DFT results

With LAK on r²SCAN geometries, we obtain for rutile GeO2 (P42/mnm) with Ti on 4.17% of the Ge sites (1.5×10²¹ cm⁻³) (periodic array of neutral dopants, at the undoped r2SCAN lattice, no spin-orbit coupling) (remark: not checked against measurements) a ΔEV on doping (host-core aligned) of -0.005 eV, a fraction of spectral weight preserved at the valence band edge of 100 %, a Ti share of the VB edge of 0.1 %, a CBM shift upon doping, with host-core alignment of 0.195 eV, a CBM spectral weight of 92 % and a Ti contribution to the conduction band minimum of 2.3 %.

Calculations on β-Ga2O3:Se (C2/m, [Se] = 6.3×10²⁰ cm⁻³, on 1.11% of O sites) (neutral dopants in periodic images, 3 Ga neighbours, 1 tetrahedral, cell of undoped host at r2SCAN, no SOC) with r²SCAN (remark: not checked against measurements) yield a ΔEV on doping (host-core aligned) of -0.050 eV, a fraction of spectral weight preserved at the valence band edge of 82 %, a Se share of the VB edge of 0.8 %, a CBM shift upon doping, with host-core alignment of 0.060 eV, a CBM spectral weight of 98 % and a Se contribution to the conduction band minimum of 0.7 %.

Calculations on cubic BN (F-43m) with Sn on 6.25% of the B sites (5.3×10²¹ cm⁻³) (periodic array of neutral dopants, at the undoped r2SCAN lattice, no spin-orbit coupling) with TASK on r²SCAN geometries (remark: not checked against measurements) yield a ΔEV on doping (host-core aligned) of -0.009 eV, a fraction of spectral weight preserved at the valence band edge of 85 %, a Sn share of the VB edge of 4.4 %, a CBM shift upon doping, with host-core alignment of -0.438 eV, a CBM spectral weight of 93 % and a Sn contribution to the conduction band minimum of 21 %.

Calculations on InSb (F-43m) at a substitutional Zn doping level of 9.0×10²⁰ cm⁻³ (In-site dopant fraction x = 6.25%) (neutral dopants in a periodic supercell, lattice constants fixed at the undoped r2SCAN+rVV10 values, without SOC) with r²SCAN (remark: not checked against measurements) yield a ΔEV on doping (host-core aligned) of 0.078 eV, a fraction of spectral weight preserved at the valence band edge of 99 %, a Zn share of the VB edge of 1.5 %, a CBM shift upon doping, with host-core alignment of 0.084 eV, a CBM spectral weight of 99 % and a Zn contribution to the conduction band minimum of 2.4 %.

With r²SCAN, we obtain for GaAs (space group F-43m) doped with P to 1.4×10²¹ cm⁻³ (6.25% substitution of As) (periodic dopants in the neutral charge state, lattice vectors of the r2SCAN-relaxed undoped host, spin-orbit effects omitted) (remark: not checked against measurements) a ΔEV on doping (host-core aligned) of -0.026 eV, a fraction of spectral weight preserved at the valence band edge of 99 %, a P share of the VB edge of 3.9 %, a CBM shift upon doping, with host-core alignment of -0.004 eV, a CBM spectral weight of 100 % and a P contribution to the conduction band minimum of 3.3 %.

Calculations on CdS:In (wurtzite, P6₃mc) with In replacing 2.78% of the Cd atoms (5.5×10²⁰ cm⁻³) (neutral dopants in a periodic supercell, lattice constants fixed at the undoped r2SCAN+rVV10 values, without SOC) with r²SCAN (remark: not checked against measurements) yield a ΔEV on doping (host-core aligned) of -0.030 eV, a fraction of spectral weight preserved at the valence band edge of 96 %, an In share of the VB edge of 0.1 %, a CBM shift upon doping, with host-core alignment of -0.102 eV, a CBM spectral weight of 97 % and an In contribution to the conduction band minimum of 5.9 %.

Calculations on cubic SrTiO3 (Pm-3m) with W at 6.25% of the Ti positions and a dopant density of 1.0 × 10²¹ /cm³ (periodic dopants in the neutral charge state, lattice vectors of the r2SCAN-relaxed undoped host, spin-orbit effects omitted) with TASK on r²SCAN geometries (remark: not checked against measurements) yield a ΔEV on doping (host-core aligned) of -0.120 eV, a fraction of spectral weight preserved at the valence band edge of 98 %, a W share of the VB edge of 0.0 %, a CBM shift upon doping, with host-core alignment of -0.034 eV, a CBM spectral weight of 79 % and a W contribution to the conduction band minimum of 17 %.

Calculations on MgZnO2 (Pmc21) with 12.5% of the Zn sites occupied by Sn (2.6×10²¹ cm⁻³) (ordered alloy, periodically repeated neutral dopants, lattice constants fixed at the undoped r2SCAN values, no SOC) with HSE06 on r²SCAN geometries (remark: not checked against measurements; the host is distorted throughout the cell) yield a ΔEV on doping (host-core aligned) of -0.067 eV, a fraction of spectral weight preserved at the valence band edge of 75 % and a Sn share of the VB edge of 0.1 %.

Calculations on 2H-phase WSe2 (P63/mmc) with 1% O-for-Se substitution (dopant concentration 3.2×10²⁰ cm⁻³) (layered bulk, neutral dopants in a periodic supercell, undoped r2SCAN+rVV10 lattice parameters, without SOC) with r²SCAN on r²SCAN+rVV10 geometries (remark: not checked against measurements) yield a ΔEV on doping (host-core aligned) of 0.022 eV, a fraction of spectral weight preserved at the valence band edge of 98 %, an O share of the VB edge of 0.7 %, a CBM shift upon doping, with host-core alignment of 0.018 eV, a CBM spectral weight of 97 % and an O contribution to the conduction band minimum of 0.2 %.

With r²SCAN, we obtain for CdTe (F-43m) at a substitutional Br doping level of 4.5×10²⁰ cm⁻³ (Te-site dopant fraction x = 3.12%) (neutral dopants in a periodic supercell, lattice constants fixed at the undoped r2SCAN+rVV10 values, without SOC) (remark: not checked against measurements) a ΔEV on doping (host-core aligned) of -0.060 eV, a fraction of spectral weight preserved at the valence band edge of 96 %, a Br share of the VB edge of 0.5 %, a CBM shift upon doping, with host-core alignment of -0.113 eV, a CBM spectral weight of 96 % and a Br contribution to the conduction band minimum of 1.1 %.

With r²SCAN, we obtain for GaAs (F-43m) at a substitutional P doping level of 3.4×10²⁰ cm⁻³ (As-site dopant fraction x = 1.56%) (periodic dopants in the neutral charge state, lattice vectors of the r2SCAN-relaxed undoped host, spin-orbit effects omitted) (remark: not checked against measurements) a ΔEV on doping (host-core aligned) of -0.006 eV, a fraction of spectral weight preserved at the valence band edge of 100 %, a P share of the VB edge of 0.9 %, a CBM shift upon doping, with host-core alignment of -0.002 eV, a CBM spectral weight of 100 % and a P contribution to the conduction band minimum of 0.9 %.

Calculations on In2O3 (Ia-3) with Mn on 3.12% of the In sites (9.5×10²⁰ cm⁻³) (periodic array of neutral dopants, site beside 6 O, at the undoped r2SCAN lattice, site symmetry 2, no spin-orbit coupling) with HSE06 on r²SCAN geometries (remark: not checked against measurements; another form is close in energy, and other methods may prefer it) yield a ΔEV on doping (host-core aligned) of 0.026 eV, a fraction of spectral weight preserved at the valence band edge of 94 %, a Mn share of the VB edge of 1.5 %, a spin splitting at the top of the valence band (E_minority − E_majority) of 0.005 eV, a CBM shift upon doping, with host-core alignment of 0.074 eV and a CBM spectral weight of 99 %.

Calculations on BAs (space group F-43m) doped with Te to 2.3×10²¹ cm⁻³ (6.25% substitution of As) (periodic dopants in the neutral charge state, lattice vectors of the r2SCAN-relaxed undoped host, spin-orbit effects omitted) with LAK on r²SCAN geometries (remark: not checked against measurements) yield a ΔEV on doping (host-core aligned) of -0.101 eV, a fraction of spectral weight preserved at the valence band edge of 99 %, a Te share of the VB edge of 4.2 %, a CBM shift upon doping, with host-core alignment of -0.180 eV, a CBM spectral weight of 99 % and a Te contribution to the conduction band minimum of 10 %.

Calculations on Zn2SnO4 (P4122), with 12.5% of Sn replaced by W (1.5 × 10^21 cm^-3) (periodic dopants in the neutral charge state, lattice vectors of the r2SCAN-relaxed undoped host, spin-orbit effects omitted) with LAK on r²SCAN geometries (remark: not checked against measurements; dopant states pin the Fermi level, so the carrier count is an estimate) yield a ΔEV on doping (host-core aligned) of -0.017 eV, a fraction of spectral weight preserved at the valence band edge of 98 %, a W share of the VB edge of 0.2 %, a spin splitting at the top of the valence band (E_minority − E_majority) of 0.014 eV, a CBM shift upon doping, with host-core alignment of 0.104 eV and a CBM spectral weight of 74 %.

Calculations on AlP (F-43m) with Te on 6.25% of the P sites (1.5×10²¹ cm⁻³) (periodic array of neutral dopants, at the undoped r2SCAN lattice, no spin-orbit coupling) with TASK on r²SCAN geometries (remark: not checked against measurements) yield a ΔEV on doping (host-core aligned) of -0.075 eV, a fraction of spectral weight preserved at the valence band edge of 99 %, a Te share of the VB edge of 8.0 %, a CBM shift upon doping, with host-core alignment of -0.166 eV, a CBM spectral weight of 99 % and a Te contribution to the conduction band minimum of 4.2 %.

Calculations on cubic ZnS (F-43m) doped with I on 3.12% of the S sites (8.0×10²⁰ cm⁻³) (periodic dopants in the neutral charge state, lattice vectors of the r2SCAN-relaxed undoped host, spin-orbit effects omitted) with HSE06 on r²SCAN geometries (remark: not checked against measurements) yield a ΔEV on doping (host-core aligned) of -0.029 eV, a fraction of spectral weight preserved at the valence band edge of 98 %, an I share of the VB edge of 2.6 %, a CBM shift upon doping, with host-core alignment of -0.120 eV, a CBM spectral weight of 94 % and an I contribution to the conduction band minimum of 0.7 %.

With LAK on r²SCAN geometries, we obtain for SiGe (F-43m) at a substitutional Zn doping level of 3.7×10²⁰ cm⁻³ (Ge-site dopant fraction x = 1.56%) (ordered alloy, periodically repeated neutral dopants, lattice constants fixed at the undoped r2SCAN values, no SOC) (remark: not checked against measurements) a ΔEV on doping (host-core aligned) of 0.189 eV, a fraction of spectral weight preserved at the valence band edge of 78 %, a Zn share of the VB edge of 6.8 %, a CBM shift upon doping, with host-core alignment of 0.043 eV, a CBM spectral weight of 99 % and a Zn contribution to the conduction band minimum of 0.4 %.

Calculations on 2H-phase MoTe2 (P63/mmc) with 4.17% Tc-for-Mo substitution (dopant concentration 5.4×10²⁰ cm⁻³) (layered bulk, q = 0 dopants in a periodic supercell, cell fixed at the host r2SCAN+rVV10 lattice, dopant site mm2, spin-orbit coupling not included) with LAK on r²SCAN+rVV10 geometries (remark: not checked against measurements; another form is close in energy, and other methods may prefer it) yield a ΔEV on doping (host-core aligned) of -0.029 eV, a fraction of spectral weight preserved at the valence band edge of 92 %, a Tc share of the VB edge of 4.9 %, a spin splitting at the top of the valence band (E_minority − E_majority) of 0.055 eV, a CBM shift upon doping, with host-core alignment of -0.027 eV and a CBM spectral weight of 83 %.

With LAK on r²SCAN geometries, we obtain for heavily C-doped GaAlAs2 (P-4m2) with 6.25% substitution on the Al sublattice (6.8×10²⁰ cm⁻³) (ordered alloy, periodically repeated neutral dopants, lattice constants fixed at the undoped r2SCAN values, no SOC) (remark: not checked against measurements) a ΔEV on doping (host-core aligned) of 0.009 eV, a fraction of spectral weight preserved at the valence band edge of 97 %, a C share of the VB edge of 0.7 %, a spin splitting at the top of the valence band (E_minority − E_majority) of 0.019 eV, a CBM shift upon doping, with host-core alignment of -0.059 eV and a CBM spectral weight of 90 %.

Calculations on cubic BN (F-43m) with Ge at 1.56% of the B positions and a dopant density of 1.3 × 10²¹ /cm³ (periodic dopants in the neutral charge state, lattice vectors of the r2SCAN-relaxed undoped host, spin-orbit effects omitted) with LAK on r²SCAN geometries (remark: not checked against measurements) yield a ΔEV on doping (host-core aligned) of -0.037 eV, a fraction of spectral weight preserved at the valence band edge of 99 %, a Ge share of the VB edge of 0.3 %, a CBM shift upon doping, with host-core alignment of -0.151 eV, a CBM spectral weight of 98 % and a Ge contribution to the conduction band minimum of 6.2 %.

Calculations on indium-doped silicon (Fd-3m) with a substitutional dopant concentration of 3.9×10²⁰ cm⁻³ (0.781 at.%) (periodic dopants in the neutral charge state, lattice vectors of the r2SCAN-relaxed undoped host, spin-orbit effects omitted) with TASK on r²SCAN geometries (remark: not checked against measurements) yield a ΔEV on doping (host-core aligned) of 0.150 eV, a fraction of spectral weight preserved at the valence band edge of 81 %, an In share of the VB edge of 7.3 %, a CBM shift upon doping, with host-core alignment of 0.027 eV, a CBM spectral weight of 98 % and an In contribution to the conduction band minimum of 0.6 %.

Calculations on heavily B-doped Si3Ge (P-4m2) with 1.04% substitution on the Si sublattice (3.8×10²⁰ cm⁻³) (ordered alloy, periodic array of neutral dopants, site next to 4 Si, undoped r2SCAN lattice, site symmetry -42m, no SOC) with HSE06 on r²SCAN geometries (remark: not checked against measurements; another form is close in energy, and other methods may prefer it) yield a ΔEV on doping (host-core aligned) of 0.066 eV, a fraction of spectral weight preserved at the valence band edge of 99 %, a B share of the VB edge of 1.1 %, a CBM shift upon doping, with host-core alignment of 0.015 eV, a CBM spectral weight of 100 % and a B contribution to the conduction band minimum of 0.0 %.

Calculations on ZnTe (space group F-43m) doped with Ga to 1.1×10²¹ cm⁻³ (6.25% substitution of Zn) (neutral dopants in a periodic supercell, lattice constants fixed at the undoped r2SCAN+rVV10 values, without SOC) with TASK on r²SCAN geometries (remark: not checked against measurements) yield a ΔEV on doping (host-core aligned) of -0.016 eV, a fraction of spectral weight preserved at the valence band edge of 99 %, a Ga share of the VB edge of 0.5 % and a spin splitting at the top of the valence band (E_minority − E_majority) of 0.027 eV.

With r²SCAN on r²SCAN+rVV10 geometries, we obtain for 2H-phase WS2 (P63/mmc) with 1% Sb-for-S substitution (dopant concentration 3.7×10²⁰ cm⁻³) (layered bulk, neutral dopants in a periodic supercell, undoped r2SCAN+rVV10 lattice parameters, without SOC) (remark: not checked against measurements) a ΔEV on doping (host-core aligned) of 0.042 eV, a fraction of spectral weight preserved at the valence band edge of 97 %, a Sb share of the VB edge of 1.6 %, a CBM shift upon doping, with host-core alignment of 0.005 eV, a CBM spectral weight of 98 % and a Sb contribution to the conduction band minimum of 0.4 %.